DFT results

ωB97M-V/SMD//B3LYP-D4 predicts that the fourth transition state in the aqueous cleavage of the Si-N bond of Si(OSiH3)2(OH)-NHSiH3 (a cluster model of silicon oxynitride) by water (3 further explicit waters, in pure water, associative path; at this point: Si-N breaks) has a bond order (Wiberg) of the Si–N linkage to the departing fragment of 0.17, a central Si atomic charge (IAO) of 1.89 e and an IAO charge q(N) of the leaving atom of -0.97 e.